crystal  space group  case  functional  remark  result
rocksalt PbTe  -  temperature: 600, bands: hse06, doping: 20  Boltzmann transport with scattering in proportion to the density of states (r2SCAN's bands fitted to HSE06's, with spin-orbit coupling)  -  thermopower at 600 K for electron doping of 10²⁰ cm⁻³ in the DOS scattering model -9 μV/K; thermopower at p = 10²⁰ cm⁻³ and T = 600 K with a scattering rate proportional to the density of states 26 μV/K
orthorhombic PbGeS3  Pnma  -  r2SCAN  without LO-TO splitting  ω_max(Γ) 345 cm-1
tetragonal HfMo2O8 (hafnium molybdenum oxide)  I-4m2  -  r2SCAN  -  magnetic moment per atom 0.00 μB per atom
monoclinic Sr4SiI4  C2/m  start: r²SCAN  G0W0@r2SCAN  -  lowest direct QP gap from one-shot GW starting from r2SCAN 1.50 eV; E_g,dir − E_g (G0W0 on r2SCAN) 0.06 eV